Calculated properties

We ran r2SCAN on ScAgS2 (P3m1) and found that its bulk modulus K is 74 GPa.
When A15 columbium is calculated with MACE-MPA-0 (machine-learned potential), the bulk modulus K is 163 GPa. As measured, Nb (bcc, Im-3m) has a bulk modulus of 171 GPa.
We ran PET-OMat-S (machine-learned potential) on manganese(II) carbodiimide (P63/mmc, No. 194) (remark: not the ground state) and found that its bulk modulus K is 116 GPa.
When C3Si7 (Cm, No. 8) is calculated with PET-OMat-S (machine-learned potential), the bulk modulus K is 134 GPa.